First-principles data

We ran DFT-r2SCAN on Al on Si's site at the C core of the basal 90° Shockley partial in SiC (space group P63mc) (4H polytype, Burgers vector 1/3⟨1-100⟩, line along ⟨11-20⟩, glide plane (0001), core structure: glide set, with the single-period reconstruction, one defect per 12.3 Å of line) and found that its shortest bond length of Al at the dislocation core in the -1 charge state is 1.98 angstrom, its Löwdin charge on Al at the dislocation core in charge state -1 is 0.82 e, its distance from the dislocation core center to the most stable site, q = -1 is 3.1 angstrom and its excess Voronoi cell volume in the defect-free core at its preferred segregation site (charge state -1) is 6.3 %.